Simulation summary

Crystal  Space group  Functional  Result
Ga1 In1 La2 Te5  Cmc2_1  r2SCAN+rVV10  electric field gradient (EFG) Vzz at indium nuclei -0.67 ×10²¹ V/m²; EFG asymmetry parameter η at the In site 0.14; magnitude of CQ(In) 12.6 MHz; highest ν_NQR(In) 2.09 MHz; electric field gradient (EFG) Vzz at gallium nuclei -1.39 ×10²¹ V/m²; EFG asymmetry parameter η at the Ga site 0.74
Al2 Ca1 Ni4 Y2  C2/m  DFT (r2SCAN)  electric field gradient (EFG) Vzz at calcium nuclei -3.49 ×10²¹ V/m²; EFG asymmetry parameter η at the Ca site 0.07; magnitude of CQ(Ca) 3.45 MHz; highest ν_NQR(Ca) 0.738 MHz; electric field gradient (EFG) Vzz at yttrium nuclei -6.22 ×10²¹ V/m²; EFG asymmetry parameter η at the Y site 0.73
TaFeSi  P-62m  DFT (r2SCAN)  electric field gradient (EFG) Vzz at tantalum nuclei 6.04 ×10²¹ V/m²; EFG asymmetry parameter η at the Ta site 0.78; magnitude of CQ(Ta) 463 MHz; highest ν_NQR(Ta) 92.7 MHz; electric field gradient (EFG) Vzz at iron nuclei -1.50 ×10²¹ V/m²; EFG asymmetry parameter η at the Fe site 0.81
Sr2NiRh3Sn4  P-4m2  DFT (r2SCAN)  electric field gradient (EFG) Vzz at strontium nuclei 1.62 ×10²¹ V/m²; EFG asymmetry parameter η at the Sr site 0.32; magnitude of CQ(Sr) 11.9 MHz; highest ν_NQR(Sr) 1.97 MHz; electric field gradient (EFG) Vzz at nickel nuclei 0.75 ×10²¹ V/m²; EFG asymmetry parameter η at the Ni site 0.00
Nb4NiBi2  I4/mcm  DFT (r2SCAN)  electric field gradient (EFG) Vzz at niobium nuclei 6.27 ×10²¹ V/m²; EFG asymmetry parameter η at the Nb site 0.49; magnitude of CQ(Nb) 48.5 MHz; highest ν_NQR(Nb) 7.93 MHz; electric field gradient (EFG) Vzz at nickel nuclei 4.60 ×10²¹ V/m²; EFG asymmetry parameter η at the Ni site 0.00
Mg10 Pd2 Sr1  Fmmm  DFT (r2SCAN)  electric field gradient (EFG) Vzz at strontium nuclei 1.93 ×10²¹ V/m²; EFG asymmetry parameter η at the Sr site 0.25; magnitude of CQ(Sr) 14.3 MHz; highest ν_NQR(Sr) 2.37 MHz; electric field gradient (EFG) Vzz at palladium nuclei -8.21 ×10²¹ V/m²; EFG asymmetry parameter η at the Pd site 0.40
Ag4 F7 Zn1  C2/m  DFT (r2SCAN)  electric field gradient (EFG) Vzz at zinc nuclei 3.77 ×10²¹ V/m²; EFG asymmetry parameter η at the Zn site 0.94; magnitude of CQ(Zn) 11.1 MHz; highest ν_NQR(Zn) 2.97 MHz
Bi1 S1 Te1  C2/m  r2SCAN+rVV10  electric field gradient (EFG) Vzz at sulfur nuclei 6.86 ×10²¹ V/m²; EFG asymmetry parameter η at the S site 0.47; magnitude of CQ(S) 11.5 MHz; highest ν_NQR(S) 5.97 MHz
Ac1 S4 Tl2 Y1  P2/m  r2SCAN+rVV10  electric field gradient (EFG) Vzz at yttrium nuclei 2.80 ×10²¹ V/m²; EFG asymmetry parameter η at the Y site 0.26; electric field gradient (EFG) Vzz at actinium nuclei 16.0 ×10²¹ V/m²; EFG asymmetry parameter η at the Ac site 0.80
Rb3 S6 Th2 Tl1  C2/m  r2SCAN+rVV10  electric field gradient (EFG) Vzz at thallium nuclei 12.7 ×10²¹ V/m²; EFG asymmetry parameter η at the Tl site 0.40; electric field gradient (EFG) Vzz at thorium nuclei 18.4 ×10²¹ V/m²; EFG asymmetry parameter η at the Th site 0.31; magnitude of CQ(Th) 1387 MHz; highest ν_NQR(Th) 409 MHz
Al2 O10 Rb2 Si3  Fdd2  DFT (r2SCAN)  electric field gradient (EFG) Vzz at rubidium nuclei 3.02 ×10²¹ V/m²; EFG asymmetry parameter η at the Rb site 0.65; magnitude of CQ(Rb) 9.73 MHz; highest ν_NQR(Rb) 5.20 MHz; electric field gradient (EFG) Vzz at aluminum nuclei -0.47 ×10²¹ V/m²; EFG asymmetry parameter η at the Al site 0.84
Ba6Rh2S  R-3  DFT (r2SCAN)  electric field gradient (EFG) Vzz at sulfur nuclei -1.00 ×10²¹ V/m²; EFG asymmetry parameter η at the S site 0.00; magnitude of CQ(S) 1.67 MHz; highest ν_NQR(S) 0.835 MHz
Al5 Hf1 Pt1  P4/mmm  DFT (r2SCAN)  electric field gradient (EFG) Vzz at hafnium nuclei -3.66 ×10²¹ V/m²; EFG asymmetry parameter η at the Hf site 0.00; magnitude of CQ(Hf) 298 MHz; highest ν_NQR(Hf) 63.9 MHz
Co3 Sc1 Si2  P6/mmm  DFT (r2SCAN)  electric field gradient (EFG) Vzz at scandium nuclei 1.02 ×10²¹ V/m²; EFG asymmetry parameter η at the Sc site 0.00; magnitude of CQ(Sc) 5.43 MHz; highest ν_NQR(Sc) 1.16 MHz; electric field gradient (EFG) Vzz at cobalt nuclei -2.06 ×10²¹ V/m²; EFG asymmetry parameter η at the Co site 0.55
fergusonite erbium orthotantalate  C2/c  DFT (r2SCAN)  electric field gradient (EFG) Vzz at tantalum nuclei -26.1 ×10²¹ V/m²; EFG asymmetry parameter η at the Ta site 0.25; magnitude of CQ(Ta) 1998 MHz; highest ν_NQR(Ta) 425 MHz
N1 Si3 V5  P6_3/mcm  DFT (r2SCAN)  electric field gradient (EFG) Vzz at silicon nuclei -4.16 ×10²¹ V/m²; EFG asymmetry parameter η at the Si site 0.98; electric field gradient (EFG) Vzz at nitrogen nuclei -1.11 ×10²¹ V/m²; EFG asymmetry parameter η at the N site 0.00; magnitude of CQ(N) 0.547 MHz; highest ν_NQR(N) 0.411 MHz
Ga1 Ni2 Si1 Y1  P4/nmm  DFT (r2SCAN)  electric field gradient (EFG) Vzz at yttrium nuclei 3.74 ×10²¹ V/m²; EFG asymmetry parameter η at the Y site 0.00; electric field gradient (EFG) Vzz at gallium nuclei -3.53 ×10²¹ V/m²; EFG asymmetry parameter η at the Ga site 0.00; magnitude of CQ(Ga) 14.6 MHz; highest ν_NQR(Ga) 7.30 MHz
Ba1 Ga2 Pd5  Immm  DFT (r2SCAN)  electric field gradient (EFG) Vzz at barium nuclei 7.01 ×10²¹ V/m²; EFG asymmetry parameter η at the Ba site 0.09; magnitude of CQ(Ba) 40.0 MHz; highest ν_NQR(Ba) 20.0 MHz; electric field gradient (EFG) Vzz at gallium nuclei -4.42 ×10²¹ V/m²; EFG asymmetry parameter η at the Ga site 0.84
CeGaO3  Pnma  r2SCAN+U  electric field gradient (EFG) Vzz at gallium nuclei -0.37 ×10²¹ V/m²; EFG asymmetry parameter η at the Ga site 0.57; magnitude of CQ(Ga) 1.51 MHz; highest ν_NQR(Ga) 0.797 MHz
Cu1 F6 K1  R-3m  DFT (r2SCAN)  electric field gradient (EFG) Vzz at potassium nuclei 1.23 ×10²¹ V/m²; EFG asymmetry parameter η at the K site 0.00; magnitude of CQ(K) 1.80 MHz; highest ν_NQR(K) 0.900 MHz; electric field gradient (EFG) Vzz at copper nuclei 0.147 ×10²¹ V/m²; EFG asymmetry parameter η at the Cu site 0.00
Sc4Ru2Sn5  P2/m  DFT (r2SCAN)  electric field gradient (EFG) Vzz at ruthenium nuclei 6.70 ×10²¹ V/m²; EFG asymmetry parameter η at the Ru site 0.28; magnitude of CQ(Ru) 74.5 MHz; highest ν_NQR(Ru) 22.0 MHz
C6H6BIO2  P-1  r2SCAN+rVV10  electric field gradient (EFG) Vzz at boron nuclei 3.09 ×10²¹ V/m²; EFG asymmetry parameter η at the B site 0.37; magnitude of CQ(B) 3.03 MHz; highest ν_NQR(B) 1.55 MHz; electric field gradient (EFG) Vzz at iodine nuclei 105 ×10²¹ V/m²; EFG asymmetry parameter η at the I site 0.10
C2 Ge1 Mo4 Zn1  P-6m2  DFT (r2SCAN)  electric field gradient (EFG) Vzz at zinc nuclei -6.30 ×10²¹ V/m²; EFG asymmetry parameter η at the Zn site 0.00; magnitude of CQ(Zn) 18.6 MHz; highest ν_NQR(Zn) 5.58 MHz; electric field gradient (EFG) Vzz at germanium nuclei -13.8 ×10²¹ V/m²; EFG asymmetry parameter η at the Ge site 0.00
CsRb4CuSb2  R-3m  r2SCAN+rVV10  electric field gradient (EFG) Vzz at cesium nuclei -0.166 ×10²¹ V/m²; EFG asymmetry parameter η at the Cs site 0.00; magnitude of CQ(Cs) 0.014 MHz; highest ν_NQR(Cs) 0.003 MHz; electric field gradient (EFG) Vzz at copper nuclei -8.19 ×10²¹ V/m²; EFG asymmetry parameter η at the Cu site 0.00